formula, symmetry, case, functional, remark, result
BCl3/H-diamond(111) adsorption system (one H per top C atom), -, "coverage 1.14 per nm², intact", r2SCAN+rVV10, -, minimum non-bonding separation of adsorbate Cl from surface H 3.01 Å; largest B-Cl bond length change upon adsorption 0.001 Å
Ta, Im-3m, "randomly placed Ir atoms on Ta sites, 12.0 per 100 lattice sites", LDA on PBEsol geometries, -, "g(E_F), electronic density of states per atom at the Fermi level 0.85 states/(eV atom)"
clean GaN(10-10) slab, -, "surface Ga atom (bonded to H and 3 N; 0.1 Å above the adsorbate-free surface's top heavy atom; one of 2 alike) beside reacted trisilylamine (split into H7NSi3 (on N) and 2 × H (on Ga)), coverage 1.01 per nm²", HSE06 ΔSCF on r2SCAN+rVV10 geometries, "its lab check passed, but had no case like this; other products may be lower", Ga 2p3/2 binding energy shift relative to the substrate peak 0.35 eV
amorphous In-Zn oxide (In:Zn = 2:1), -, "Zn atom (bonded to 4 O at 1.87 to 2.14 Å), defect-free, quenched sample 3", HSE06 on r2SCAN geometries, such values missed their lab check; a learned potential made the glass, C_Q (e²qQ/h) of ⁶⁷Zn 28.5 MHz
Si2N2O/Si(001), -, N atom (bonded to 4 Si at 1.84 to 1.88 Å; 1.8 Å from the defect's centre; 2.9 Å into the amorphous Si2N2O from the interface) at a Si dangling bond (backed by two N and one O) (charge +1; 3.6 Å into the amorphous Si2N2O from the interface) in a stack, HSE06 hybrid DFT, one small model of the interface, IAO-derived net atomic charge q(N) in the ground state -1.07 e
In2O3 in the amorphous state, -, "O atom (bonded to 4 In at 2.13 to 2.51 Å), defect-free, quenched sample 7", HSE06 on r2SCAN geometries, such values missed their lab check; a learned potential made the glass, oxygen-17 quadrupolar coupling C_Q 3.46 MHz
Ru(C6H6)(tmm) adsorbed on Ru(0001) precovered with 3.1 tmm per nm², -, "1.59 nm² cell, tmm: trimethylenemethane", rev-vdW-DF2, -, longest Ru-C bond length in the adsorbate 2.25 Å; max. C-C bond length (adsorbate) 1.44 Å
zircon (ZrSiO4), -, "yttrium-vacancy pair (Y_{Zr}–V_{O}), charge +1, atom: Y with 7 O at 2.15 to 2.38 Å, part of the defect", r2SCAN ΔSCF, "such values missed their lab check, which had only other elements", "Y 3d XPS chemical shift vs. Y on the Zr site (q = -1) 0.96 eV; Y 3d BE shift due to initial-state effects, relative to the Y-on-Zr defect at q = -1 1.00 eV; final-state relaxation contribution to the Y 3d BE shift (reference: Y on the Zr sublattice at charge -1) -0.04 eV"
polar Pca2₁ phase of Hf0.5Zr0.5O2 with 3.12 cat.% Al and H on 1.56% of anion sites, -, "stress-free, one quasi-random Zr16Hf15AlO63H cell", r2SCAN+rVV10, -, "Q_Bader(Al), mean 2.60 e; Q_Bader(Hf), mean 2.72 e; Q_Bader(Zr), mean 2.69 e; Q_Bader(O), mean -1.36 e; Q_Bader(H), mean -0.61 e"
"GaAs(110), with one OH on each top Ga and one H on each top As", -, "band of the Ga-O stretch of OH bonded to Ga (5 modes per cell) at the reacting site before the step O-H* + MoO2Cl2 → O-MoO2Cl* + HCl, 1.4 nm² cell", rev-vdW-DF2, -, intensity-weighted centroid of the harmonic frequencies 597 cm-1
gaseous Si(NMe2)2(OEt), -, name: bis(dimethylamido)(ethoxo)silicon, binary-encounter-Bethe (BEB) theory on G0W0 levels//ωB97X-D3(BJ), not checked against measurements, total cross section for ionization by electron impact at 8 eV 0.131 Å²; total cross section for ionization by electron impact at 10 eV 0.808 Å²; total cross section for ionization by electron impact at 12 eV 1.81 Å²; total cross section for ionization by electron impact at 15 eV 4.33 Å²; total cross section for ionization by electron impact at 20 eV 10.5 Å²; total cross section for ionization by electron impact at 30 eV 19.5 Å²
near-interfacial V_O in Si0.75Ge0.25(001)/SiO2/HfO2 (Si0.75Ge0.25 pseudomorphic to Si), -, "1.3 Å into the amorphous SiO2 from interface 1, the upper (001) face of Si0.75Ge0.25 against SiO2, at a site bonded to 2 Si", HSE06 hybrid DFT, one site in one model; not converged with the cell's size; this method missed its lab check, "effective electron correlation energy, U_eff, of the defect in charge state +1 -1.36 eV"
"SnO2 (tetragonal, P42/mnm) with 4.17% Mn occupancy of the Sn site (1.1×10²¹ cm⁻³)", -, "periodic array of neutral dopants, at the undoped r2SCAN lattice, no spin-orbit coupling", HSE06 on r2SCAN geometries, not checked against measurements, "mean energy of the lowest minority-spin Mn d level in the conduction band above the valence band edge 4.43 eV; bottom of the lowest minority-spin Mn d level in the conduction band, above the valence band edge 4.13 eV; top of the lowest spin-minority Mn d-derived band in the CB, measured from the VBM 4.75 eV; filling of the lowest minority-spin manganese d level in the conduction band 0.0 %; share on Mn of the lowest minority-spin Mn d level in the conduction band 81 %"
GaP (F-43m) with Se on 6.25% of the P sites (1.5×10²¹ cm⁻³), -, "periodic array of neutral dopants, at the undoped r2SCAN lattice, no spin-orbit coupling", HSE06 on r2SCAN geometries, not checked against measurements; the sampled k-points may miss some valleys, electron Fermi energy referenced to the conduction band edge 0.387 eV
monoclinic Ga2O3, -, "silicon-zinc pair (Si_{Ga}–Zn_{Ga}), charge 0, on the Ga site with 4 O at 1.84 to 1.87 Å, atom: Zn with 4 O at 1.90 to 1.99 Å, part of the defect", r2SCAN ΔSCF, "such values missed their lab check, which had only other elements", "Zn 2p XPS chemical shift vs. Zn on the Ga site (q = -1) 0.59 eV; Zn 2p BE shift due to initial-state effects, relative to the Zn-on-Ga defect at q = -1 0.87 eV; final-state relaxation contribution to the Zn 2p BE shift (reference: Zn on the Ga sublattice at charge -1) -0.28 eV"
ordered Mg0.125Zn0.875Se, "F-43m, cubic", "bismuth on the zinc site, an ordered alloy, on the 4b site with 4 Se neighbours at a mean 2.47 Å, with the pure elements as reservoirs", r2SCAN with HSE06 band edges, not checked against measurements, ΔH_f (E_F = E_VBM + E_g/2) 2.11 eV; stable charge state q at midgap E_F 1 e
amorphous InGaZnO_x (In/Ga/Zn molar ratio 2/3/1), -, "O atom (bonded to 2 In, 1 Ga and 1 Zn; 2.98 Å from the defect) at an O vacancy holding one H (charge -1; as H on metal; the missing O was bonded to 2 In, 1 Ga and 1 Zn; nearest metals In at 2.1 Å, Zn at 2.1 Å, Ga at 2.3 Å, In at 2.9 Å and Ga at 3.4 Å)", r2SCAN meta-GGA, "not checked against measurements; a learned potential made the glass; it may ionize in a larger cell; metals trap two of the electrons, and in HSE06 such forms are almost never as stable as charge +1; without the cell's charged background, about 0.2 eV higher per unit of positive charge; with the core hole its sign may differ", "ΔE_B(O 1s, initial state) with respect to the pristine-film O average -0.09 eV; O 1s BE shift (initial state only, same atom, defective minus pristine) -0.28 eV"
gas-phase dissociative ionization e⁻ + SbCl2(NEt2) → SbCl2 + NEt2⁺ (rearranged) + 2 e⁻, -, -, CCSD(T)//ωB97X-D3(BJ), not checked against measurements, minimum energy thermochemically required for the reaction at 0 K 7.59 eV
O vacancy with added NH near the interface of nitrided SiO2 on the polar faces of 4H-SiC, -, "0.9 Å into the amorphous SiO2 from interface 1, the Si face, (0001), of 4H-SiC against nitrided SiO2", HISS, one site in one model; a metastable level in HSE06; the passivant doesn't stay bonded at the defect; the same calculation in HSE06 missed its lab check, E(-1/-2) − E_V in terms of the 4H-SiC valence band edge 3.05 eV
"hydroxylated hexagonal La2O3(0001), with 10.0 OH per nm²", -, "surface O atom (bonded to H and 2 La, and to Ta of the adsorbate; donating an H bond to O; level with the adsorbate-free surface's top heavy atom) beside the adsorbed product of the step O-H* + Ta(NtBu)(NEt2)3 → O-Ta(NtBu)(NEt2)2* + HNEt2, coverage 0.83 per nm²", r2SCAN ΔSCF on r2SCAN+rVV10 geometries, "its lab check passed, but had no case like this; one of several forms of this termination; the surface is metastable, as it has a lower form; the substrate's O line converged slowly; the product may have lower forms", initial-state contribution to the O 1s core-level shift relative to the substrate peak 1.34 eV
monoclinic HfO2, "P21/c, monoclinic", "lutetium-vacancy pair (Lu_{Hf}–V_{O}), on the O site with 3 Hf neighbours at a mean 2.08 Å, net spin 0 μB at charge +1 and 1 μB at charge 0, in a metastable form at charge 0", DD-r2SCAN + one-dimensional multiphonon theory with HSE06 coupling, "from an extrapolated curve; such values missed their lab check badly, and real capture can be far faster", "electron capture cross-section σ_n at 300 K via direct multiphonon emission, defect charge q = +1 before capture 1.5e-15 cm²"
"Ge(100)-(2×1), with one F on each dimer atom", -, "etch step (*Ge)GeF3 + H2O(g) → *GeH + GeF3(OH)(g) (H2O breaking the last Ge-Ge back bond; once the site has reacted with 2 F2), 1.28 nm² cell", r2SCAN+rVV10, this method missed its lab check on barriers; a barrierless path may exist; a higher saddle may lie on the way; may include the relief of strain in an etched pit; other bonds change too; the saddle covers only a later part of the step; the saddle covers only part of the step, backward barrier from the surface-bound products 0.84 eV
gas-phase Hf(N(CH3)2)4 + N2H4 → Hf(N(CH3)2)3(NH2NH) + HN(CH3)2, -, -, transition-state theory with Eckart tunneling on ωB97M-V//ωB97X-D3(BJ), "this method missed its lab check on rates; overstated, as the saddle lies below the reactants", decadic logarithm of the reaction rate constant in cm³ per molecule per second at 100 °C in the high-pressure limit -13.2; decadic logarithm of the reaction rate constant in cm³ per molecule per second at 200 °C in the high-pressure limit -13.6; decadic logarithm of the reaction rate constant in cm³ per molecule per second at 300 °C in the high-pressure limit -13.9; decadic logarithm of the reaction rate constant in cm³ per molecule per second at 400 °C in the high-pressure limit -14.0
amorphous Ta4N5 with one added Pt atom, -, "relaxed from the largest voids, mean over sites", RPBE on r2SCAN geometries, "the same calculation in r2SCAN missed its lab check; a learned potential made the glass; other atoms move most in some hops; an estimate, as the glass settled further at some sites; some hops end in hardly any well; single hops understate the barrier to diffusion", "E_sol(TS) of the lowest-barrier hop, ref. bulk Pt 1.99 eV"